Simulation summary

| formula | space group | functional | result |
|---|---|---|---|
| PrRh4Hg2B2 | P-31m | r²SCAN | density 11.03 g/cm³; states at Fermi level 0.339 per eV per atom |
| HfNb2C2 | R-3m | DFT-LDA | magnetic moment 0.00 μB per atom |
| AgInSnSe2S2 | Imma | an optimally tuned hybrid (PBE-based) | tuned share of exact exchange at short range 23.5 %; spread of the Wannier function that it's tuned on 4.78 Å² |
| Zr3Co34Ga33 | P4/m | r²SCAN | shear modulus 82 GPa; Young's modulus 211 GPa |